The (11-20) surface of IrCuAl4 in R-3m (6.2 Å film) was studied in PET-OMAD-S (machine-learned potential), where its γ_surf equals 1.4 J/m^2.
Within mBJ, a P-on-O substitution (site 3 of 4) in CsHSO₄ in #14 (1 out of 16) is found to have a total magnetization of the cell of 1 μB and a largest atomic spin magnetic moment of 0.398 μB.
A sheet of HfZrS4 was studied in PET-MAD-S 1.6+D3(BJ) (machine-learned potential), where its formation energy from the elements equals -1.8 eV per atom.
MgPbSn₂O₆ in #146 was studied in PBE, where its a-axis length equals 5.561 Å and its c-axis length equals 15.02 Å.